First-principles data

Task: estimate the rMS-RPBEl result for a sheet of GeTiTe3 (space group R-3) (1 layer) (remark: doubtful).
Answer: spin polarization near EF 65.62 %

Q: What does HSE12s give for a lead atom occupying a silver lattice site (next to 4 Ag, 5 Co and 3 Cu) in monoclinic Co₂Ag₂Cu₃ (space group Cm) (1 in 10) (remark: doubtful: the run may have ended in a false, metastable or unconverged electronic or spin state)?
A: The spin polarization near EF is -10.93 %, the net magnetic moment of the simulation cell (spin only) is 19.89 μ_B and the maximum site-projected spin moment is 2.080 μ_B.

Task: estimate the DFT-PBEsol result for a titanium atom occupying a vanadium lattice site in a sheet of VSe₅ (1 in 6).
Answer: spin polarization near EF 43.76 %, net magnetic moment of the simulation cell (spin only) 4.879 μ_B and maximum site-projected spin moment 1.023 μ_B

Task: estimate the BEEF-vdW result for monoclinic Fe₄ZnGa (1 1 0) (space group C2/m) (14.0 Å film) (remark: doubtful).
Answer: spin polarization near EF -25.91 %

Q: What does DFT-r2SCAN give for Mn substituting for Mo (next to 12 Al) in Mo2NiAl5 (space group P4/mmm) (1 in 8)?
A: The spin polarization near EF is -34.46 % and the maximum site-projected spin moment is 3.104 μ_B.

Task: estimate the DFT-r2SCAN result for a neutral Ba vacancy (site 1 of 2) in Ba3Fe2InO9 (space group P-3m1) (30-atom cell) (remark: doubtful).
Answer: spin polarization near EF -18.21 %

Q: What does DFT-r2SCAN give for Zn substituting for Co (site 2 of 3) in NbMoCo4 (space group P-6m2) (1 in 24)?
A: The spin polarization near EF is -32.33 %, the net magnetic moment of the simulation cell (spin only) is 42.01 μ_B and the maximum site-projected spin moment is 1.822 μ_B.

Task: estimate the DFT-PBEsol result for a hafnium atom occupying a scandium lattice site in cubic ScIrCoIn (space group F4̄3m) (1 in 8) (remark: doubtful).
Answer: spin polarization near EF 6.87 %, net magnetic moment of the simulation cell (spin only) 0.706 μ_B and maximum site-projected spin moment 0.132 μ_B